First-principles data

Crystal, Symmetry, System, Functional, Remark, Theoretical energy gap [eV]
pyrochlore Lu2V2O7, Fd-3m, "+2.4% uniaxial strain along [110], other dimensions held", HSE, doubtful, 2.0
CsMgAgS2, Cmme, -3% (010) biaxial strain, HISS+SOC, -, 3.5
2H delafossite copper aluminum oxide, -, -3.6% biaxial (11-20) strain at constant perpendicular cell length, PBEsol+D3(BJ), -, 2.3
ordered Sn0.9Si0.1, I-4, -, HSE03, -, 0.0
HfOsIrAl, F-43m, at the lattice parameters of TiOsIrAl, GGA-PBEsol, -, 0.5
MoMnFeAl, P4mm, +3.6% biaxial (100) strain at constant perpendicular cell length, HSE, -, 0.0
Nb2B, R-3m, -, HSE12s, -, 0.0
Ga2Al2As3Sb, Cmm2, -, HSE, -, 1.1
Al2SnO5, Cmcm, at the lattice parameters of Al2TiO5, HSE, -, 5.5
VPt2Ag, P4/mmm, -, HISS, -, 0.0
AgIr2Cu, P4/mmm, -, HSE, -, 0.0
ordered Mg0.6Zn0.4Se, C2/m, -, HSE, -, 1.3
TiMo3Si2C6, P3m1, "+1.5% uniaxial deformation along [0001], cell otherwise fixed", HSE, -, 0.0
AlSiS3, P-31m, at the lattice parameters of InSiS3, DD-RSH-CAM, -, 3.1
Cs4CdHgBr2, Amm2, -, r2SCAN+SOC, -, 0.0
ordered MgSbS2Br0.5Cl0.5, Cm, -, vdW-DF-cx, -, 1.9